First-principles data

gaseous Ir(acac)2I (acac: acetylacetonate) was studied in ωB97X-D3(BJ), where its total dipole moment equals 2.17 D. Within DD-r2SCAN, Hf-site La (La_Hf) in HfZrO4 (Pc, monoclinic) (net spin moment: 2 μB for charge +1, 1 μB for charge 0) (remark: the same atoms are lower as another defect) is found to have a ΔQ (+1/0) of 3.33 amu^½ Å and a largest shift in atomic position between the relaxed +1 and 0 charge states of 0.21 angstrom.